Simulation summary

We ran r²SCAN on Mg2PtTe2I4 (space group P-3m1) (remark: or more) and found that its largest principal value of the conduction-band effective mass tensor is 50 m0.